orthorhombic iron phosphate (FePO4) (space group Cmcm, #63), (111)-oriented surface, terminated by a half layer of Fe, with O beneath
functional: r2SCAN+U
energy of occupied surface states above the valence band maximum: 1.09 eV
average surface stress (f_xx + f_yy)/2 (positive in tension): -0.9 N/m

monoclinic C9H5CrNO4 (space group P21/c, #14), V(O), 4e site (0.45, 0.62, 0.05), in equilibrium with the decomposition products of the host
functional: r2SCAN+rVV10 with HSE06 band edges
formation energy with the Fermi level at midgap: 1.66 eV

CdZnTe (25.7% Cd) (space group F-43m, #216), random alloy
functional: r2SCAN+rVV10
ΔH_mix: 8.1 meV atom⁻¹
mixing enthalpy interaction parameter: 0.085 eV per shared site
density ρ: 5.74 g/cm3
unit-cell volume increase over the Vegard value: -0.2 %

orthorhombic BaSbF5 (space group Pbcm, #57), neutral V(F), 4d site (0.12, 0.2, 0.25), under F-rich conditions
functional: r2SCAN
E_f (unrelaxed): 5.41 eV
change in total magnetization: 1 Bohr magnetons